Formula  Symmetry  System  Theory  Remark  Result
Ga2O3 (amorphous)  -  O atom (bonded to 3 Ga; 2.78 Å from the defect) at an O vacancy (charge 0; the missing O was bonded to 3 Ga; nearest metals Ga at 1.4 Å, Ga at 1.7 Å, Ga at 2.3 Å, Ga at 3.3 Å and Ga at 3.4 Å)  DFT-r2SCAN  such values missed their lab check; a learned potential made the glass; includes a lasting rearrangement of the glass  ¹⁷O quadrupole coupling C_Q (eQV_zz/h) 5.34 MHz; asymmetry parameter of the nuclear quadrupole interaction 0.28
the reactant complex of the gas-phase ligand exchange TaH3(CH3O)2 + AlH3 → TaH4(CH3O) + AlH2(CH3O)  -  singlet  PBE0-D3(BJ)//ωB97X-D3(BJ)  not checked against measurements  ΔH_298 with respect to the isolated reactants -170.5 kJ mol⁻¹
SiHCl3* → SiHCl2* + Cl* on Ni-precovered Ni/Si-terminated NiSi(111) (7.8 Ni/nm²)  -  1.16 nm² cell  r2SCAN+rVV10//rev-vdW-DF2  the same calculation in rev-vdW-DF2 missed its lab check on clean surfaces' barriers; the clean surface was searched harder than the layer; only an estimate, as no saddle converged; it binds differently on the clean surface  difference in gas-referenced transition-state energy between the covered and clean surfaces (covered − clean) -2.04 eV
tantalum(III) nitride (TaN)  P-6m2  Be replacing Ta  RPBE on r2SCAN geometries  not checked against measurements  defect formation energy of dissolved Be, chemical potentials fixed by bulk Be and bulk Ta 3.13 eV